Calculated properties

## Sr₂Au₃In₄Bi (space group #115)
r2SCAN results
bismuth 6s occupation number per atom: 1.7
centre of gravity of the occupied Bi 6s states with respect to the Fermi energy: -11.17 eV
bismuth 6p occupation number per atom: 3.4
centre of gravity of the occupied Bi 6p states with respect to the Fermi energy: -3.53 eV

## Sc₂Ti₂O₇ (space group #12)
HSE06 results
theoretical bandgap energy: 5.44 eV

## Ca₂RhAuN (space group #123)
r2SCAN results
volume per atom: 18.9 Å³ per atom

## Na₂CuNiF₆ (space group #14)
r2SCAN+U results
electron effective mass along the b axis: 4.0 mₑ
effective mass of electrons along the crystallographic a axis: 30 mₑ

## Y6CO3N2 (space group C2/m)
r2SCAN results
yttrium 4d occupation number per atom: 1.6
centre of gravity of the occupied Y 4d states with respect to the Fermi energy: -3.88 eV
carbon 2p occupation number per atom: 3.4
centre of gravity of the occupied C 2p states with respect to the Fermi energy: -2.45 eV
oxygen 2p occupation number per atom: 4.9
centre of gravity of the occupied O 2p states with respect to the Fermi energy: -6.04 eV

## In₄Bi₃ (space group #148)
r2SCAN+rVV10 results
indium 5s occupation number per atom: 1.4
centre of gravity of the occupied In 5s states with respect to the Fermi energy: -4.60 eV
indium 5p occupation number per atom: 1.6
bismuth 6s occupation number per atom: 1.7
centre of gravity of the occupied Bi 6s states with respect to the Fermi energy: -10.73 eV
bismuth 6p occupation number per atom: 3.2

## Ag₃B₆O₁₀I (space group #62)
r2SCAN results
iodine 5p occupation number per atom: 5.2
mean energy of the filled iodine 5p states measured from the valence band edge: -1.88 eV

## NiPd₄Au (space group #47)
r2SCAN results
magnetization M: 0.33 Bohr magnetons per atom

## BaPr2MnS5 (space group I4/mcm)
r2SCAN results
shear modulus: 32.5 GPa
E: 83.0 GPa
Poisson coefficient: 0.28
mass density: 4.82 g/cm3
B: 61.9 GPa
universal anisotropic index: 0.08

## CoNiPt (space group #107)
r2SCAN results
average interband ε₂ between 800 and 2500 nm: 47

## Pd₂HfTe₃ (space group #11)
r2SCAN+rVV10 results
shortest Pd–Te bond length: 2.65 Å
shortest Hf–Te bond length: 2.84 Å

## Ca3Pd2Au (space group Cmmm)
r2SCAN results
palladium 4d occupation number per atom: 9.7
centre of gravity of the occupied Pd 4d states with respect to the Fermi energy: -2.75 eV
gold 5d occupation number per atom: 9.8
centre of gravity of the occupied Au 5d states with respect to the Fermi energy: -4.86 eV

## Cs₂Te₄O₉ (space group #122)
r2SCAN results
mean Bader atomic volume of cesium: 38.3 Å³
mean Bader atomic volume of tellurium: 18.6 Å³
mean Bader atomic volume of oxygen: 16.5 Å³

## Ca₂Pd₃Au₄ (space group #69)
r2SCAN results
absorption cross section per particle volume (C_abs/V) for a small sphere immersed in water, 400 to 700 nm: 21 μm²/μm³
absorption cross section per particle volume (C_abs/V) for a small sphere immersed in water, 700 to 1350 nm: 4.6 μm²/μm³

## Ti₃NbZn₂ (space group #123)
r2SCAN results
colour parameter L*: 79
CIE a*: -2
CIE 1976 b* coordinate: 2
CIELAB chroma C*: 3

## C₆H₆N₁₀O₁₀ (space group #14)
r2SCAN results
Eg (r2SCAN, no SOC): 1.94 eV